rev-vdW-DF2//r²SCAN+rVV10 gives the reaction N-Ta(NH2)2(NMe2)2* + NH3 → N-Ta(NH2)3(NMe2)* + HNMe2 (co-reactant's ligand exchange; following N-H* + Ta(NMe2)5 → N-Ta(NMe2)4* + HNMe2 and then N-Ta(NMe2)4* + NH3 → N-Ta(NH2)(NMe2)3* + HNMe2 and then N-Ta(NH2)(NMe2)3* + NH3 → N-Ta(NH2)2(NMe2)2* + HNMe2; the grafted Ta is bonded to one NH of the surface) on (0001) surface of β-Si3N4 covered with NH2 (6.0 nm⁻²) and NH (6.0 nm⁻²) (lateral cell size 1.50 nm²) (remark: not checked against measurements) an E_ads before reaction (negative = bound) of -0.41 eV, a reaction energy from separated reactants to separated products of 0.04 eV and a reaction energy from isolated reactants to adsorbed products (before desorption) of 0.20 eV.
r²SCAN gives vacancy-trapped iodine in Pd (palladium) (space group Fm-3m, #225) (exposed to HI and H2 at 1 bar each, equilibrium vacancy population, compound formation suppressed) (remark: not checked against measurements; run without spin, though r2SCAN would give the crystal moments) a log10 of the iodine solubility (atoms per host atom) at 100 °C of -13.8, a log10 of the iodine solubility (atoms per host atom) at 400 °C of -9.7 and a log10 of the iodine solubility (atoms per host atom) at 800 °C of -7.7.
G0W0@ωB97X-D3(BJ)//ωB97X-D3(BJ) gives gaseous TeHI (name: hydridoiodotellurium) (remark: not checked against measurements) a BE of occupied level 2 (levels counted from the highest, degeneracies grouped) of 10.0 eV, a BE of occupied level 3 (levels counted from the highest, degeneracies grouped) of 10.7 eV, a BE of occupied level 4 (levels counted from the highest, degeneracies grouped) of 11.6 eV, a BE of occupied level 5 (levels counted from the highest, degeneracies grouped) of 13.2 eV, a BE of occupied level 6 (levels counted from the highest, degeneracies grouped) of 19.4 eV and a BE of occupied level 7 (levels counted from the highest, degeneracies grouped) of 22.1 eV.
rev-vdW-DF2 gives *CH2CCHCC → *CHCCHCC + *H on NiAl(100) (Al-terminated) (remark: not checked against measurements) a surface reaction energy ΔE, each adsorbate in its own cell of -0.27 eV.
LDA on r²SCAN+rVV10 geometries gives a free-standing (011) slab of polar orthorhombic (Pca21) ZrO2 with 8 cation layers (c-axis polarization, 3 HF added to each side of the slab, in-plane cell area 38 Å²) (remark: not checked against measurements; includes the effect of the field from its faces' net charge; the bare film is only metastable) an adsorption energy per HF relative to the bare film (negative if favorable) of -2.154 eV.
RPBE predicts that Cu self-diffusion along the coincidence interface of Cu(111) with Ti-terminated TiN(111) (matched at 4:3 surface cells, rotated by 30°, TiN strained by -2.4% and -2.4%) (remark: the same calculation in r2SCAN missed its lab check; an idealized interface) has an E_a along [-101], with any defect formation energy included of 1.27 eV, an E_a along [1-21], with any defect formation energy included of 1.27 eV and a change in diffusion activation energy from bulk to boundary (direction of lowest activation energy) of -0.42 eV.
HSE06 gives Fe on Ga's site next to Li on Ga's site in wurtzite GaN (space group P63mc) (charge +1, spin 3, about Cs symmetry, nucleus: N with 3 Ga at 1.95 to 1.96 Å and 1 Li at 2.20 Å, 3.85 Å from the atom with the most spin, mean of 2 alike) (remark: may be spin-contaminated) a principal component of A(¹⁴N) with the smallest absolute value of -1.75 MHz, a nitrogen-14 hyperfine interaction tensor eigenvalue with the middle absolute value of -1.79 MHz, a ¹⁴N HFC tensor principal value of greatest magnitude of 15.9 MHz and a core-polarization contribution to the ¹⁴N isotropic hyperfine coupling constant of -5.98 MHz.
LDA + Kubo-Greenwood on PBEsol geometries gives random substitution of copper by ruthenium in CuAl2 (copper dialuminide) (space group I4/mcm, #140) (Cu-site fraction 19%, overall site fraction 6.2/100, no phonons, direction-averaged) an electrical resistivity in the T → 0 limit of 32.9 micro-ohm cm and a specific residual resistivity of the defects ρ_0/c of 5.3 μΩ cm per % of sites.
r²SCAN with half a core hole predicts that an O atom (neighbours In at 2.07 Å (which has 5 O), In at 2.09 Å (6 O), In at 2.09 Å (6 O)) in amorphous In-Ga oxide (In:Ga = 1:1) (defect-free, quenched sample 8, 1 eV broadening, energy scale calibrated to ZnO's measured peak) (remark: such values missed their lab check; a learned potential made the glass) has an O K-edge absorption onset at a cross section of 0.25 Mb of 531.34 eV, a spectral centroid E_c of the oxygen K-edge absorption in the range 528 to 548 eV of 538.49 eV, a position of the 1st of 2 absorption peaks at the O K edge of 533.4 eV and an O K-edge XAS peak position (peak 2 of 2) of 538.5 eV.
PBEsol + non-self-consistent spin-orbit coupling on rescaled r²SCAN geometries gives a freestanding 1.3 nm (0001) film of TaN (tantalum mononitride) (space group P-6m2, #187) (thickness 9 atomic layers, two Ta-terminated surfaces, plus an ordered top-side O adlayer, areal density 6.7 at./nm², T = 300 K, I ∥ [1-100]) (remark: not checked against measurements; a slightly lower magnetic state may exist) a Sharvin conductance per unit width of 7.07 G₀/nm, a specific ballistic conductance G_b/A of 0.424 ×10¹⁵ S/m², a conductance per unit cross section relative to bulk in the ballistic limit of 22.4 and a fraction of bulk conductivity at the same constant scattering time of 22.2.
r²SCAN gives α-Ga2O3 (R-3c) doped with Mo on 1.56% of the Ga sites (6.5×10²⁰ cm⁻³) (periodically repeated neutral dopants, lattice constants fixed at the undoped r2SCAN values, no SOC) (remark: not checked against measurements) an average minority-spin Mo d-level energy in the conduction band above the valence-band edge of 5.63 eV, a bottom of the Mo d level in the conduction band in the minority-spin channel, referenced to the valence band maximum of 5.52 eV, a maximum energy of the minority-spin Mo d level within the conduction band above the VBM of 5.76 eV, an occupancy of the minority-spin Mo d resonance in the conduction band of 0.0 % and a Mo weight of the minority-spin Mo d level in the CB of 71 %.
DD-PBE0 on HSE06 geometries gives a nearest-neighbor Hf_Ge–Al_Ge pair in alpha-quartz germania (charge 0, spin 1/2, about C1 symmetry, nucleus: Ge with 4 O at 1.73 to 1.75 Å, 3.62 Å from the atom with the most spin) (remark: HSE06, which gave the structure, may spread the hole too far; the isotropic part lacks core polarization) an a_iso(⁷³Ge) of 5.98 MHz and a ⁷³Ge anisotropic hf coupling A_aniso (A∥ = A_iso + 2A_aniso) of -0.11 MHz.
r²SCAN+rVV10//rev-vdW-DF2 gives the reaction cyclo[CH(SiH)CHCHCHCH]* → cyclo[CH(Si)CHCHCHCH]* + H* on Si/Ti-terminated C54-TiSi2(131) (axes a < b < c) (remark: not checked against measurements) a surface reaction energy ΔE, each adsorbate in its own cell of 0.01 eV.
r²SCAN+rVV10 gives Al-doped tetragonal (P42/nmc) Hf0.25Zr0.75O2 with Al on 6.25% of cation sites and compensating vacancies on 1.56% of O sites (no applied stress, one SQS realization with cell contents Zr23Hf7Al2O63) (remark: not checked against measurements; the cell is held, and may deform if free) a direction-averaged optical permittivity of 4.90.
r²SCAN predicts that Al-substituted Pbca ZrO2 (antipolar orthorhombic), Al/(all cations) = 12.5%, compensating O vacancy site fraction = 3.12% (polar-phase (111) in-plane lattice, ε_∥ = 0%, this phase in its lowest-energy epitaxial orientation, single quasirandom Zr28Al4O62 supercell) (remark: not checked against measurements; the polar phase is strongly distorted) has a ΔE relative to the polar Pca2_1 film of 41.6 meV per formula unit.
PBEsol (partly with r²SCAN force constants) + T-matrix and Boltzmann transport gives Cd on In's site in bixbyite In2O3 (space group Ia-3) (C2-symmetric In site, charge -1, no free-carrier scattering, 1e20 defects/cm³) (remark: the same calculation in r2SCAN missed its lab check on dopants that give free carriers; the defect's scattering is probably a little low) a lattice thermal conductivity at room temperature with defect scattering from force-constant changes only of 12.3 W/(m K).
r²SCAN+rVV10 predicts that the etch step *PH2 + *PH → *P + PH3(g) (PH3 forming from PH2 and a neighbouring PH; once the site has reacted with 3 HBr) on (110) face of GaP with no preadsorbed species (1.25 nm² slab model) (remark: not checked against measurements; the initial surface may have a lower form; the product's form varies between like surfaces) has an energy barrier for the back reaction from the adsorbed product complex of 0.85 eV.
HSE06 predicts that interstitial O near the SiO2/4H-SiC interfaces on both polar faces (2.0 Å into the amorphous SiO2 from interface 2, the C face, (000-1), of 4H-SiC against SiO2, bonded to 1 O + 1 Si at charge 0, bonded to 2 Si at charge -2) (remark: one site in one model; its rebonding leaves an atom further out short of a bond; its depth differs with its charge) has a net spin magnetic moment in charge state -1 of 1 Bohr magnetons, a shortest bond length of the O atom, to Si, charge state -1 of 1.560 Å, an IAO atomic charge of O for the defect in charge state -1 of -0.93 e and a largest Hirshfeld-projected spin on any one atom, an C atom, charge state -1 of 0.59 Bohr magnetons.
HSE06 predicts that Cl_i in zincblende indium(III) phosphide (space group F-43m, #216) (at the lowest point of the migration energy curve) (remark: the same calculation in r2SCAN missed its lab check) has a relaxation volume of the defect with charge -1, electron chemical potential at the VBM of 24.3 Å^3 and a relaxation volume of the defect with charge -1, electron chemical potential at the CBM of 10.1 Å^3.
TASK on r²SCAN geometries predicts that crystalline InGaZnO4 (R3m) containing 7.7×10²⁰ cm⁻³ of substitutional W on 6.25% of the Ga positions (layered host with Ga and Zn in separate planes, neutral periodic dopants, undoped r2SCAN lattice kept, Wyckoff site symmetry 3m, no SOC) (remark: the same calculation in HSE06 missed its lab check; another form is close in energy, and other methods may prefer it) has a Moss–Burstein shift from rigid-band filling of the pure host to the same electron concentration of 0.922 eV, a rigid-band electron optical effective mass of the undoped host at equal carrier density of 0.402 m₀ and an unscreened plasmon energy of the undoped host at matched electron density in the rigid-band approximation (RBA) of 1.62 eV.
PBEsol predicts that W_6 on clean RuAl(110) (energetically best arrangement flat on the substrate) has a shortest W-W bond length in the cluster of 2.41 Å, a min. distance to a surface ruthenium atom of 2.37 Å, a Bader charge transfer from the cluster to the support (positive when the cluster loses electrons) of -0.41 e, a total Hirshfeld spin moment of the cluster of 0.0 Bohr magnetons and a cluster–support adhesion energy, E_adh (gas-phase cluster fixed in the adsorbed geometry as reference, positive for binding) of 23.17 eV.
r²SCAN+rVV10//rev-vdW-DF2 gives the sublimation La2(C2H12B2N)6(s) → La2(C2H12B2N)6(g) (C2H12B2N has SMILES [BH3-][N+]([BH3-])(C)C) (molecular crystal, space group Pna21, 4 formula units per primitive cell, hypothetical packing copied from the Y analogue) (remark: the same calculation in rev-vdW-DF2 missed its lab check on differences between like compounds) a static-lattice sublimation energy of 167.8 kJ/mol and an enthalpy of sublimation at 298 K, estimated as the static sublimation energy minus 2RT of 162.8 kJ/mol.
CCSD(T)//ωB97X-D3(BJ) gives gas-phase CH3OH activation by CuI through oxidative addition to yield CuH(CH3O)I (remark: the same calculation in ωB97M-V missed its lab check on transition metals' reaction enthalpies; a large T1 diagnostic; a species has a lower, rearranged form; a species is a high-lying triplet, not what would really form) a ΔH_rxn at 298 K of 246.2 kJ/mol.
r²SCAN molecular dynamics predicts that the recoil ejection of GeCl from the surface of pristine Ge(100) in the p(2×2) buckled-dimer reconstruction after an uptake of 6.3 Cl atoms nm⁻² (6.591 eV center-of-mass recoil of GeCl along the outward normal, with its Ge atom 2.03 Å below the highest atom and 3 Ge-Ge bonds to the substrate, cell area 1.28 nm², T = 0 K, one trajectory) has an atomic-sphere magnetic moment of the GeCl group at t = 15.8 fs of 0.00 Bohr magnetons, an atomic-sphere magnetic moment of the GeCl group at t = 32.64 fs of 0.00 Bohr magnetons, an atomic-sphere magnetic moment of the GeCl group at t = 51.77 fs of 0.00 Bohr magnetons, an atomic-sphere magnetic moment of the GeCl group at t = 78.95 fs of 0.10 Bohr magnetons, an atomic-sphere magnetic moment of the GeCl group at t = 105.03 fs of 0.02 Bohr magnetons and an atomic-sphere magnetic moment of the GeCl group at t = 131.23 fs of 0.00 Bohr magnetons.